Simulation summary

PuPt2Si2 (space group P4/nmm, tetragonal), (100) surface, 4.2 Å thin film / r2SCAN (remark: not the ground state) / density of states within about 0.2 eV of the Fermi level: 0.974 states/eV per atom / spin polarisation near the Fermi level: 34.06 % / largest spin moment on one atom: 5.215 μB
Lu3ScC2F4 (space group Cm, monoclinic) / r2SCAN / formation energy: -2.7 eV per atom
Pb2CN2BrCl (space group Cm, monoclinic) / AM05 / calculated band gap: 2.4 eV
Au5Al (space group P-62m, hexagonal), (10-10) surface, 4.3 Å thin film / HSE12s / calculated band gap: 0.0 eV
Mg3Ag2Ga4Al2 (space group P-3m1), (10-10) surface, 7.6 Å film / HSE06 / calculated band gap: 0.0 eV
CuPtSb (space group F-43m, cubic), (110) surface, 6.4 Å thin film / HSE06 / calculated band gap: 0.0 eV
BaMgGaSn2 (space group I-4m2), (100) surface, 7.0 Å film / MS0 / work function: 3.4 eV
Zr6CO2 (space group P-31m, trigonal) / HSE06 / calculated band gap: 0.0 eV
RuIrCo3 (space group Imm2, orthorhombic), (010) surface, 3.5 Å thin film / HISS / net magnetic moment: 1.8 μB per atom
Sn2Pt2S5Se3 (space group Pm, monoclinic), neutral Sn vacancy defect (v_Sn) (next to 5 S and 1 Se), calculated in a cell of 24 atoms / r2SCAN+D3(BJ) / mean outward shift of the defect site's first shell of neighbours: -0.070 Å / largest shift of a host atom: 0.991 Å
In4N3P (space group P3m1, trigonal) / r2SCAN+SOC / density of states within about 0.4 eV of the Fermi level: 0.073 states/eV per atom
Cs3GaF6 (space group R-3, rhombohedral), (11-20) surface, 10.1 Å thin film / PBEsol (remark: doubtful: the cells may differ in a second way, such as a distortion that only some of them made, so their differences needn't come from the stated change) / ionization potential: 7.3 eV